Relaxed structures from a DFT study of Co substituting for Ni at the (111) twin boundary in MnP-type NiSi

They can include metastable forms and reference structures, such as a clean host or a free molecule. Learned potentials proposed many of the starting structures, and made any amorphous part.

A periodic cell (CoNi119Si120), relaxed in r2SCAN with the first 42 atoms held:
240
Lattice="10.3848 6.2326 0 -7.9396 6.2326 0 0 0 25.4229" pbc="T T T"
Ni 0.103 1.314 0
Ni -0.793 5.013 0
Ni 5.316 5.013 0
Ni -1.729 7.547 0
Ni 4.38 7.547 0
Ni 3.484 11.246 0
Si -4.029 7.242 1.133
Si 2.079 7.241 1.133
Si 8.188 7.241 1.133
Ni 2.18 2.553 1.3
Si -0.035 3.245 1.3
Si -2.482 4.264 1.333
Si 3.626 4.264 1.333
Ni 0.349 8.785 1.3
Ni 6.457 8.785 1.3
Si -1.867 9.478 1.3
Si 4.241 9.478 1.3
Si 1.794 10.497 1.333
Ni -4.705 5.041 1.553
Ni 1.403 5.041 1.553
Ni 7.512 5.041 1.553
Si -6.441 6.582 1.653
Si -0.333 6.581 1.653
Si 5.776 6.581 1.653
Si -6.441 6.582 23.769
Si -0.333 6.581 23.769
Si 5.776 6.581 23.769
Ni -4.705 5.041 23.87
Ni 1.403 5.041 23.87
Ni 7.512 5.041 23.87
Ni 2.18 2.553 24.123
Si -0.035 3.245 24.123
Si -2.482 4.264 24.09
Si 3.626 4.264 24.09
Ni 0.349 8.785 24.123
Ni 6.457 8.785 24.123
Si -1.867 9.478 24.123
Si 4.241 9.478 24.123
Si 1.794 10.497 24.09
Si -4.029 7.242 24.29
Si 2.079 7.241 24.29
Si 8.188 7.241 24.29
Ni -2.556 6.247 2.488
Ni 3.552 6.247 2.486
Ni 9.66 6.247 2.489
Ni -1.699 2.529 2.759
Ni -3.529 8.76 2.757
Ni 2.579 8.76 2.758
Si 2.135 2.178 3.504
Si 0.303 8.41 3.504
Si 6.412 8.41 3.504
Ni 0.423 3.697 3.674
Ni -1.409 9.929 3.674
Ni 4.7 9.929 3.674
Si -4.292 5.482 3.811
Si 1.815 5.483 3.81
Si 7.923 5.482 3.811
Si -1.826 4.5 3.893
Si 4.279 4.498 3.889
Si 2.449 10.73 3.89
Ni -6.526 6.244 4.001
Ni -0.417 6.246 4.005
Ni 5.692 6.243 4.001
Si 3.97 7.768 4.25
Si -0.307 1.537 4.251
Si -2.139 7.769 4.253
Ni -4.396 7.481 4.992
Ni 1.713 7.48 4.994
Ni 7.822 7.481 4.994
Ni -3.544 3.741 5.244
Ni 2.56 3.742 5.245
Ni 0.731 9.973 5.244
Si 0.301 3.433 5.96
Si -1.526 9.666 5.961
Si 4.58 9.668 5.96
Ni -1.405 4.967 6.186
Ni 4.706 4.964 6.173
Ni 2.872 11.196 6.176
Si -6.12 6.732 6.316
Si -0.006 6.73 6.325
Si 6.098 6.731 6.316
Si -3.659 5.734 6.394
Si 2.451 5.733 6.395
Si 8.556 5.732 6.396
Ni -0.437 1.265 6.538
Ni -2.262 7.501 6.545
Ni 3.843 7.498 6.537
Si -2.14 2.802 6.761
Si 3.966 2.795 6.751
Si 2.132 9.025 6.756
Ni 1.707 2.488 7.472
Ni -0.126 8.718 7.476
Ni 5.984 8.72 7.468
Ni -5.382 4.983 7.722
Ni 0.735 4.974 7.716
Ni 6.834 4.985 7.72
Si -1.519 4.716 8.489
Si 4.577 4.694 8.461
Si 2.745 10.919 8.464
Ni -3.259 6.215 8.702
Ni 2.852 6.217 8.709
Ni 8.965 6.214 8.711
Si -0.008 1.723 8.824
Si 4.263 7.962 8.823
Si -5.482 6.983 8.904
Si 0.604 6.96 8.926
Si 6.734 6.982 8.904
Si -1.822 7.935 8.852
Ni -2.259 2.535 9.041
Ni 3.859 2.53 9.034
Ni 2.006 8.755 9.039
Si -3.976 4.045 9.203
Si 2.144 4.049 9.213
Si 0.302 10.28 9.21
Ni 5.973 3.704 9.946
Ni -0.127 3.691 9.952
Ni 4.136 9.933 9.955
Ni -7.215 6.208 10.228
Co -1.11 6.219 10.235
Ni 4.998 6.214 10.224
Si -3.308 5.882 11.041
Si 2.779 5.88 11.056
Si 8.884 5.874 11.057
Ni -5.061 7.419 11.161
Ni 1.046 7.422 11.181
Ni 7.15 7.42 11.164
Si 0.656 1.963 11.375
Si -1.788 2.98 11.407
Si 4.313 2.983 11.406
Ni -4.005 3.673 11.404
Ni 2.095 3.682 11.42
Si -1.189 8.176 11.358
Si 4.927 8.199 11.374
Si 2.476 9.213 11.41
Ni 0.253 9.902 11.412
Si -5.725 5.22 11.572
Si 0.353 5.23 11.566
Si 6.472 5.219 11.574
Ni -1.033 1.21 12.709
Ni -1.928 4.913 12.697
Ni 4.178 4.912 12.707
Ni -2.871 7.447 12.712
Ni 3.241 7.445 12.71
Ni 2.344 11.142 12.707
Si -5.741 5.215 13.838
Si 0.376 5.209 13.838
Si 6.48 5.213 13.84
Si 0.656 1.961 14.041
Si -1.789 2.982 14.006
Si 4.319 2.98 14.008
Ni -4.005 3.673 14.003
Ni 2.106 3.669 14.017
Si -1.175 8.194 14.034
Si 4.932 8.194 14.04
Si 2.487 9.213 14.01
Ni 0.272 9.904 14.011
Ni -5.063 7.415 14.26
Ni 1.046 7.414 14.254
Ni 7.154 7.416 14.256
Si -3.326 5.875 14.361
Si 2.784 5.875 14.364
Si 8.891 5.876 14.363
Ni -7.212 6.211 15.196
Ni -1.102 6.21 15.191
Ni 5.006 6.21 15.195
Ni -0.129 3.697 15.467
Ni 5.98 3.697 15.466
Ni 4.149 9.931 15.466
Si -3.964 4.05 16.209
Si 2.144 4.05 16.217
Si 0.313 10.282 16.213
Ni -2.252 2.531 16.377
Ni 3.855 2.53 16.378
Ni 2.023 8.762 16.378
Si -5.477 6.978 16.518
Si 0.632 6.976 16.514
Si 6.741 6.978 16.516
Si -0.002 1.726 16.599
Si -1.833 7.957 16.595
Si 4.275 7.959 16.597
Ni -3.245 6.215 16.709
Ni 2.864 6.215 16.712
Ni 8.971 6.215 16.711
Si -1.522 4.69 16.956
Si 4.587 4.689 16.957
Si 2.755 10.922 16.957
Ni -5.375 4.979 17.7
Ni 0.733 4.98 17.702
Ni 6.842 4.98 17.701
Ni 1.714 2.485 17.953
Ni -0.118 8.717 17.951
Ni 5.991 8.718 17.95
Si -2.135 2.792 18.666
Si 3.973 2.792 18.667
Si 2.141 9.024 18.666
Ni -0.428 1.262 18.885
Ni -2.26 7.495 18.883
Ni 3.849 7.495 18.884
Si -3.653 5.729 19.025
Si 2.455 5.729 19.027
Si 8.564 5.729 19.026
Si -6.112 6.727 19.105
Si -0.005 6.728 19.105
Si 6.104 6.728 19.104
Ni -1.398 4.962 19.246
Ni 4.711 4.962 19.246
Ni 2.879 11.194 19.247
Si 0.309 3.432 19.464
Si -1.522 9.664 19.462
Si 4.587 9.664 19.463
Ni -3.54 3.739 20.178
Ni 2.568 3.739 20.179
Ni 0.737 9.971 20.178
Ni -4.391 7.477 20.43
Ni 1.717 7.478 20.43
Ni 7.826 7.478 20.43
Si -0.303 1.535 21.173
Si -2.135 7.768 21.172
Si 3.973 7.768 21.173
Ni -6.52 6.242 21.42
Ni -0.412 6.242 21.42
Ni 5.696 6.242 21.42
Si -1.824 4.498 21.533
Si 4.284 4.498 21.533
Si 2.453 10.73 21.533
Si -4.289 5.479 21.612
Si 1.819 5.479 21.612
Si 7.927 5.479 21.612
Ni -1.406 9.927 21.75
Ni 0.426 3.694 21.751
Ni 4.703 9.927 21.75
Si 2.138 2.175 21.919
Si 0.307 8.408 21.919
Si 6.415 8.408 21.919
Ni -1.696 2.527 22.665
Ni -3.528 8.759 22.665
Ni 2.58 8.759 22.665
Ni -2.555 6.247 22.934
Ni 3.554 6.247 22.935
Ni 9.662 6.247 22.935

A periodic cell (CoNi119Si120), relaxed in r2SCAN with the first 42 atoms held:
240
Lattice="10.3848 6.2326 0 -7.9396 6.2326 0 0 0 25.4229" pbc="T T T"
Ni 0.103 1.314 0
Ni -0.793 5.013 0
Ni 5.316 5.013 0
Ni -1.729 7.547 0
Ni 4.38 7.547 0
Ni 3.484 11.246 0
Si -4.029 7.242 1.133
Si 2.079 7.241 1.133
Si 8.188 7.241 1.133
Ni 2.18 2.553 1.3
Si -0.035 3.245 1.3
Si -2.482 4.264 1.333
Si 3.626 4.264 1.333
Ni 0.349 8.785 1.3
Ni 6.457 8.785 1.3
Si -1.867 9.478 1.3
Si 4.241 9.478 1.3
Si 1.794 10.497 1.333
Ni -4.705 5.041 1.553
Ni 1.403 5.041 1.553
Ni 7.512 5.041 1.553
Si -6.441 6.582 1.653
Si -0.333 6.581 1.653
Si 5.776 6.581 1.653
Si -6.441 6.582 23.769
Si -0.333 6.581 23.769
Si 5.776 6.581 23.769
Ni -4.705 5.041 23.87
Ni 1.403 5.041 23.87
Ni 7.512 5.041 23.87
Ni 2.18 2.553 24.123
Si -0.035 3.245 24.123
Si -2.482 4.264 24.09
Si 3.626 4.264 24.09
Ni 0.349 8.785 24.123
Ni 6.457 8.785 24.123
Si -1.867 9.478 24.123
Si 4.241 9.478 24.123
Si 1.794 10.497 24.09
Si -4.029 7.242 24.29
Si 2.079 7.241 24.29
Si 8.188 7.241 24.29
Ni -2.555 6.247 2.487
Ni 3.552 6.246 2.488
Ni 9.661 6.247 2.488
Ni -1.698 2.527 2.758
Ni -3.529 8.759 2.758
Ni 2.58 8.759 2.757
Si 2.136 2.176 3.505
Si 0.304 8.409 3.503
Si 6.413 8.407 3.503
Ni 0.424 3.695 3.674
Ni -1.408 9.927 3.675
Ni 4.701 9.928 3.674
Si -4.291 5.481 3.81
Si 1.816 5.479 3.811
Si 7.925 5.478 3.811
Si -1.825 4.499 3.892
Si 4.281 4.497 3.89
Si 2.45 10.73 3.889
Ni -6.523 6.242 4.002
Ni -0.415 6.244 4.003
Ni 5.693 6.242 4.002
Si -0.306 1.535 4.251
Si -2.139 7.767 4.25
Si 3.972 7.768 4.25
Ni -4.395 7.478 4.996
Ni 1.716 7.478 4.991
Ni 7.823 7.476 4.99
Ni -3.543 3.738 5.24
Ni 2.565 3.739 5.245
Ni 0.734 9.971 5.243
Si 0.304 3.431 5.96
Si -1.524 9.664 5.962
Si 4.586 9.661 5.961
Ni -1.406 4.962 6.184
Ni 4.706 4.961 6.177
Ni 2.877 11.191 6.175
Si -6.116 6.725 6.32
Si -0.005 6.726 6.319
Si 6.102 6.726 6.319
Si -3.657 5.728 6.394
Si 2.453 5.73 6.394
Si 8.561 5.729 6.397
Ni -0.429 1.261 6.539
Ni -2.261 7.494 6.539
Ni 3.847 7.493 6.539
Si -2.14 2.79 6.749
Si 3.969 2.792 6.757
Si 2.138 9.021 6.754
Ni 1.715 2.482 7.468
Ni -0.121 8.717 7.472
Ni 5.991 8.718 7.474
Ni -5.376 4.976 7.722
Ni 0.734 4.98 7.711
Ni 6.836 4.98 7.723
Si -1.501 4.671 8.486
Si 4.574 4.688 8.467
Si 2.754 10.917 8.462
Ni -3.239 6.206 8.703
Ni 2.859 6.211 8.714
Ni 8.978 6.215 8.708
Si -0.001 1.738 8.831
Si -1.839 7.959 8.826
Si 4.272 7.954 8.826
Si -5.473 6.972 8.905
Si 0.628 6.97 8.909
Si 6.741 6.975 8.908
Ni -2.26 2.524 9.031
Ni 3.847 2.533 9.043
Ni 2.019 8.758 9.04
Si -3.965 4.047 9.211
Si 2.109 4.043 9.224
Si 0.312 10.283 9.206
Co -0.121 3.682 9.948
Ni 5.976 3.702 9.953
Ni 4.146 9.927 9.952
Ni -7.21 6.201 10.224
Ni -1.112 6.219 10.232
Ni 5.004 6.21 10.228
Si -3.329 5.878 11.053
Si 2.779 5.878 11.06
Si 8.892 5.882 11.053
Ni -5.072 7.412 11.167
Ni 1.041 7.412 11.169
Ni 7.161 7.424 11.167
Si 0.635 1.976 11.343
Si -1.761 2.999 11.384
Si 4.315 2.974 11.407
Ni -3.995 3.672 11.415
Ni 2.107 3.667 11.424
Si -1.179 8.2 11.377
Si 4.938 8.195 11.378
Si 2.485 9.208 11.409
Ni 0.271 9.908 11.409
Si -5.733 5.208 11.575
Si 0.36 5.187 11.555
Si 6.483 5.222 11.576
Ni -1.034 1.214 12.707
Ni -1.933 4.919 12.717
Ni 4.174 4.908 12.705
Ni -2.867 7.446 12.71
Ni 3.246 7.445 12.71
Ni 2.345 11.143 12.706
Si -5.74 5.219 13.841
Si 0.372 5.218 13.829
Si 6.475 5.216 13.842
Si 0.657 1.969 14.026
Si -1.794 2.98 13.994
Si 4.318 2.982 14.011
Ni -4.009 3.675 14.013
Ni 2.105 3.677 14.016
Si -1.176 8.195 14.042
Si 4.931 8.196 14.043
Si 2.486 9.214 14.008
Ni 0.269 9.907 14.009
Ni -5.065 7.419 14.257
Ni 1.045 7.419 14.257
Ni 7.15 7.419 14.258
Si -3.329 5.879 14.366
Si 2.781 5.878 14.365
Si 8.887 5.879 14.361
Ni -7.216 6.219 15.189
Ni -1.103 6.211 15.191
Ni 5.004 6.214 15.198
Ni -0.133 3.702 15.46
Ni 5.979 3.699 15.468
Ni 4.146 9.934 15.467
Si -3.966 4.053 16.215
Si 2.14 4.053 16.215
Si 0.312 10.287 16.212
Ni -2.254 2.534 16.375
Ni 3.853 2.532 16.379
Ni 2.022 8.766 16.379
Si -5.481 6.98 16.516
Si 0.63 6.98 16.515
Si 6.739 6.981 16.518
Si -0.005 1.732 16.594
Si -1.835 7.959 16.596
Si 4.273 7.963 16.6
Ni -3.248 6.218 16.713
Ni 2.862 6.219 16.713
Ni 8.97 6.219 16.71
Si -1.523 4.692 16.954
Si 4.584 4.691 16.958
Si 2.754 10.928 16.956
Ni -5.377 4.983 17.702
Ni 0.731 4.983 17.701
Ni 6.84 4.982 17.701
Ni 1.712 2.487 17.952
Ni -0.119 8.72 17.95
Ni 5.99 8.721 17.953
Si -2.136 2.794 18.665
Si 3.971 2.793 18.667
Si 2.14 9.027 18.667
Ni -0.429 1.265 18.883
Ni -2.261 7.497 18.884
Ni 3.847 7.497 18.885
Si -3.654 5.731 19.027
Si 2.453 5.731 19.027
Si 8.562 5.732 19.025
Si -6.114 6.73 19.105
Si -0.006 6.731 19.104
Si 6.102 6.73 19.105
Ni -1.399 4.964 19.245
Ni 4.709 4.964 19.247
Ni 2.878 11.197 19.246
Si 0.308 3.434 19.463
Si -1.524 9.666 19.462
Si 4.585 9.666 19.464
Ni -3.54 3.74 20.178
Ni 2.567 3.74 20.179
Ni 0.735 9.974 20.177
Ni -4.392 7.479 20.43
Ni 1.716 7.479 20.43
Ni 7.825 7.479 20.429
Si -0.305 1.536 21.172
Si -2.136 7.769 21.173
Si 3.972 7.769 21.173
Ni -6.521 6.243 21.42
Ni -0.413 6.243 21.42
Ni 5.695 6.243 21.42
Si -1.824 4.499 21.533
Si 4.283 4.499 21.533
Si 2.452 10.731 21.533
Si -4.29 5.48 21.612
Si 1.818 5.48 21.613
Si 7.927 5.481 21.612
Ni 0.425 3.695 21.75
Ni -1.406 9.928 21.75
Ni 4.702 9.928 21.751
Si 2.137 2.176 21.919
Si 0.306 8.41 21.919
Si 6.415 8.409 21.919
Ni -1.697 2.527 22.665
Ni -3.528 8.76 22.665
Ni 2.579 8.76 22.666
Ni -2.555 6.247 22.935
Ni 3.554 6.247 22.935
Ni 9.662 6.247 22.935

A periodic cell (CoNi119Si120), relaxed in r2SCAN with the first 42 atoms held:
240
Lattice="10.3848 6.2326 0 -7.9396 6.2326 0 0 0 25.4229" pbc="T T T"
Ni 0.103 1.314 0
Ni -0.793 5.013 0
Ni 5.316 5.013 0
Ni -1.729 7.547 0
Ni 4.38 7.547 0
Ni 3.484 11.246 0
Si -4.029 7.242 1.133
Si 2.079 7.241 1.133
Si 8.188 7.241 1.133
Ni 2.18 2.553 1.3
Si -0.035 3.245 1.3
Si -2.482 4.264 1.333
Si 3.626 4.264 1.333
Ni 0.349 8.785 1.3
Ni 6.457 8.785 1.3
Si -1.867 9.478 1.3
Si 4.241 9.478 1.3
Si 1.794 10.497 1.333
Ni -4.705 5.041 1.553
Ni 1.403 5.041 1.553
Ni 7.512 5.041 1.553
Si -6.441 6.582 1.653
Si -0.333 6.581 1.653
Si 5.776 6.581 1.653
Si -6.441 6.582 23.769
Si -0.333 6.581 23.769
Si 5.776 6.581 23.769
Ni -4.705 5.041 23.87
Ni 1.403 5.041 23.87
Ni 7.512 5.041 23.87
Ni 2.18 2.553 24.123
Si -0.035 3.245 24.123
Si -2.482 4.264 24.09
Si 3.626 4.264 24.09
Ni 0.349 8.785 24.123
Ni 6.457 8.785 24.123
Si -1.867 9.478 24.123
Si 4.241 9.478 24.123
Si 1.794 10.497 24.09
Si -4.029 7.242 24.29
Si 2.079 7.241 24.29
Si 8.188 7.241 24.29
Ni -2.555 6.247 2.488
Ni 3.553 6.247 2.487
Ni 9.662 6.247 2.487
Ni -1.697 2.527 2.757
Ni -3.529 8.76 2.757
Ni 2.579 8.76 2.757
Si 2.137 2.177 3.504
Si 0.305 8.409 3.504
Si 6.413 8.41 3.504
Ni 0.424 3.696 3.674
Ni -1.407 9.928 3.673
Ni 4.701 9.928 3.674
Si -4.291 5.481 3.812
Si 1.817 5.48 3.811
Si 7.925 5.481 3.81
Si -1.827 4.498 3.89
Si 4.282 4.498 3.889
Si 2.45 10.731 3.889
Ni -6.523 6.243 4.003
Ni -0.415 6.242 4.002
Ni 5.693 6.244 4.002
Si -2.137 7.768 4.25
Si -0.305 1.536 4.25
Si 3.971 7.768 4.25
Ni -4.393 7.479 4.994
Ni 1.714 7.479 4.993
Ni 7.824 7.48 4.992
Ni -3.543 3.741 5.245
Ni 2.566 3.739 5.245
Ni 0.733 9.973 5.244
Si 0.307 3.434 5.961
Si -1.527 9.665 5.96
Si 4.583 9.666 5.961
Ni -1.401 4.963 6.177
Ni 4.707 4.963 6.176
Ni 2.876 11.197 6.175
Si -6.115 6.73 6.321
Si -0.008 6.729 6.319
Si 6.1 6.731 6.317
Si -3.656 5.732 6.399
Si 2.45 5.73 6.397
Si 8.559 5.732 6.394
Ni -0.432 1.264 6.538
Ni -2.262 7.497 6.538
Ni 3.845 7.497 6.538
Si -2.139 2.794 6.756
Si 3.969 2.793 6.76
Si 2.138 9.027 6.754
Ni 1.71 2.488 7.472
Ni -0.122 8.72 7.47
Ni 5.987 8.721 7.473
Ni -5.379 4.982 7.723
Ni 0.727 4.983 7.725
Ni 6.837 4.982 7.718
Si -1.527 4.693 8.467
Si 4.583 4.692 8.464
Si 2.75 10.925 8.463
Ni -3.249 6.217 8.716
Ni 2.859 6.217 8.711
Ni 8.967 6.217 8.71
Si -0.006 1.727 8.824
Si -1.839 7.962 8.824
Si 4.27 7.96 8.824
Si -5.479 6.98 8.91
Si 0.626 6.98 8.909
Si 6.735 6.979 8.905
Ni -2.258 2.531 9.042
Ni 2.019 8.764 9.04
Ni 3.848 2.535 9.052
Si -3.966 4.056 9.213
Si 2.139 4.053 9.21
Si 0.307 10.284 9.208
Ni 5.975 3.701 9.95
Ni -0.133 3.698 9.956
Ni 4.144 9.932 9.951
Ni -7.218 6.211 10.228
Ni -1.108 6.211 10.23
Ni 5 6.214 10.226
Si -3.33 5.891 11.082
Si 2.78 5.88 11.06
Si 8.883 5.873 11.057
Ni -5.078 7.41 11.172
Ni 1.039 7.417 11.165
Ni 7.148 7.414 11.166
Si 0.654 1.965 11.38
Si -1.794 2.974 11.411
Si 4.332 2.953 11.435
Ni -4.008 3.674 11.412
Ni 2.112 3.671 11.411
Si -1.19 8.191 11.393
Si 4.927 8.197 11.379
Si 2.48 9.215 11.409
Ni 0.263 9.901 11.409
Si -5.743 5.211 11.578
Si 0.374 5.214 11.578
Si 6.469 5.209 11.579
Ni -1.035 1.208 12.712
Ni -1.922 4.899 12.711
Ni 4.175 4.919 12.71
Co -2.848 7.457 12.712
Ni 3.237 7.451 12.712
Ni 2.345 11.146 12.71
Si -5.744 5.21 13.844
Si 0.374 5.214 13.845
Si 6.469 5.209 13.844
Si 0.654 1.964 14.043
Si -1.794 2.974 14.011
Si 4.332 2.953 13.987
Ni -4.009 3.673 14.011
Ni 2.112 3.67 14.012
Si -1.189 8.189 14.029
Si 4.928 8.195 14.044
Si 2.48 9.216 14.013
Ni 0.263 9.901 14.014
Si -3.329 5.89 14.341
Ni -5.077 7.409 14.251
Ni 1.04 7.417 14.259
Ni 7.149 7.413 14.257
Si 2.781 5.879 14.362
Si 8.884 5.872 14.365
Ni -7.217 6.211 15.196
Ni -1.107 6.211 15.193
Ni 5 6.214 15.198
Ni -0.132 3.697 15.466
Ni 5.976 3.7 15.473
Ni 4.144 9.931 15.472
Si -3.966 4.056 16.209
Si 2.139 4.053 16.213
Si 0.307 10.283 16.215
Ni -2.258 2.531 16.379
Ni 3.848 2.535 16.369
Ni 2.019 8.764 16.381
Si -5.479 6.98 16.513
Si 0.625 6.981 16.514
Si 6.735 6.978 16.518
Si -0.007 1.726 16.599
Si -1.84 7.962 16.599
Si 4.27 7.96 16.6
Ni -3.249 6.217 16.706
Ni 2.858 6.217 16.711
Ni 8.966 6.217 16.713
Si -1.527 4.692 16.955
Si 4.583 4.691 16.958
Si 2.75 10.924 16.959
Ni -5.378 4.982 17.7
Ni 0.727 4.983 17.699
Ni 6.838 4.982 17.705
Ni 1.71 2.487 17.951
Ni -0.122 8.719 17.954
Ni 5.987 8.721 17.951
Si -2.139 2.793 18.667
Si 3.969 2.792 18.662
Si 2.138 9.027 18.668
Ni -0.432 1.264 18.885
Ni -2.262 7.497 18.885
Ni 3.845 7.496 18.885
Si -3.656 5.732 19.024
Si 2.451 5.73 19.025
Si 8.56 5.731 19.028
Si -6.115 6.729 19.102
Si -0.008 6.729 19.105
Si 6.1 6.73 19.106
Ni -1.401 4.963 19.245
Ni 4.707 4.963 19.246
Ni 2.876 11.196 19.248
Si 0.307 3.434 19.462
Si -1.527 9.665 19.464
Si 4.583 9.666 19.463
Ni -3.543 3.741 20.177
Ni 2.566 3.739 20.178
Ni 0.733 9.973 20.179
Ni -4.393 7.479 20.428
Ni 1.714 7.478 20.429
Ni 7.823 7.479 20.431
Si -0.305 1.536 21.173
Si -2.137 7.769 21.173
Si 3.971 7.769 21.173
Ni -6.522 6.243 21.42
Ni -0.414 6.242 21.42
Ni 5.694 6.243 21.421
Si -1.826 4.498 21.533
Si 4.283 4.498 21.533
Si 2.451 10.731 21.533
Si -4.291 5.48 21.612
Si 1.818 5.479 21.612
Si 7.925 5.48 21.613
Ni 0.424 3.695 21.75
Ni -1.407 9.928 21.751
Ni 4.701 9.928 21.75
Si 2.137 2.176 21.919
Si 0.305 8.409 21.919
Si 6.413 8.41 21.919
Ni -1.697 2.527 22.666
Ni -3.529 8.76 22.665
Ni 2.579 8.76 22.666
Ni -2.555 6.247 22.935
Ni 3.553 6.247 22.935
Ni 9.662 6.247 22.935
